At the r²SCAN+rVV10 level, the reaction [C6H5S]* + HfCl4 → Cl* + [C6H5S]HfCl3 at a full inhibitor layer of benzenethiol (bound by PhSH + OH* → C6H5S* + H2O; 4.2 per nm²), less one molecule per cell, on amorphous HfO2 with 6.7 OH per nm² (1.19 nm² cell) (remark: not checked against measurements; one patch of a glass that a learned potential made) shows a reaction energy (from the separated reactants to the separated products) of 0.11 eV. According to LAK on r²SCAN geometries, an In atom (bonded to 6 O; 3.38 Å from the defect) at interstitial H (charge +1; as a hydroxyl; nearest metals Ga at 2.3 Å, Ga at 2.5 Å, Ga at 2.5 Å, In at 2.6 Å and Zn at 3.0 Å) in amorphous oxide with a metal composition of In:Ga:Zn = 2:2:1 (remark: such values missed their lab check, which had only other elements; a learned potential made the glass) has a quadrupole coupling C_Q of ¹¹⁵In of -196 MHz. According to harmonic transition-state theory on rev-vdW-DF2, the reaction Co(iPr-amd)* + H* → Co* + HiPr-amd* on Al/Co-terminated CoAl(110) (HiPr-amd: N,N'-diisopropylacetamidine, iPr-amd: N,N'-diisopropylacetamidinate) (remark: this method missed its lab check on barriers; the program warned about an electronic state; the saddle is only one stage's, and another may be higher; DFT didn't follow the whole path) has a log10 of the forward rate constant in s⁻¹ (200 °C, per site at unit coverages) of -2.7, a log10 of the forward rate constant in s⁻¹ (300 °C, per site at unit coverages) of 0.1, a log10 of the forward rate constant in s⁻¹ (400 °C, per site at unit coverages) of 2.1 and a log10 of the backward rate constant in s⁻¹ (300 °C, per site at unit coverages) of 7.9. At the r²SCAN-D4//ωB97X-D3(BJ) level, gaseous IrOI2 (name: diiodooxoiridium) (remark: not checked against measurements; probably a little low, as the bonds to iodine come out too short) shows a vertical electron affinity of 2.36 eV and an anion vertical detachment energy of 3.05 eV.